First-principles data

[r2SCAN+D3(BJ)] C12H12CrO6 (R3): min. optical phonon freq. at Γ (imag. as negative) = 67.60 1/cm
[SevenNet-0 (machine-learned potential)] MgGeIn2Ga2O8 (Cm) (remark: doubtful: it relaxed to a cell whose proportions differ from the given one's by over 8%): min. optical phonon freq. at Γ (imag. as negative) = 68.63 1/cm
[MACE-MPA-0 (machine-learned potential)] NiCo2PdGe4 (Pm): min. optical phonon freq. at Γ (imag. as negative) = 91.22 1/cm
[PBEsol] InPd5Lu4 (P4/mmm): min. optical phonon freq. at Γ (imag. as negative) = 37.61 1/cm